Computed values

Formula, Space group, Case, Theory, Remark, Electron band mass [m_0]
Co4Ti4SbAs3, "P-43m, cubic", -, PBE, -, 3.03
ScSbSe2Te, R3m, -, r2SCAN, doubtful, 0.53
GeSb2Se2Te2, "R3m, rhombohedral", "nanosheet, 1 layer thick", WC, -, 0.10
ScNaSTe, "R3m, rhombohedral", -, BLYP, -, 0.80
WSSe, "R3m, rhombohedral", "nanosheet, 3 monolayers", PBE, -, 0.67
NbMoReS6, Cm, "sheet, 2 layers", PBE+D3(BJ), -, 0.79
sodium tantalum niobium oxide Na2TaNbO6, "R3m, rhombohedral", -, mBJ, -, 0.74
Sb2STe2, "R3m, rhombohedral", "nanosheet, 1 layer thick", PBE+D3(BJ), -, 0.12
litharge (PbO), -, "nanosheet, 2 monolayers", rev-vdW-DF2, -, 0.48
magnesium hafnium zirconium oxide Mg2HfZrO6, "R3, rhombohedral", -, PBE, -, 2.26
ordered Ba0.5Sr0.5F2, "R-3m, rhombohedral", -, revPBE, -, 0.51
gallium aluminum indium oxide Ga2AlInO6, "R3, rhombohedral", -, PBEsol, -, 0.25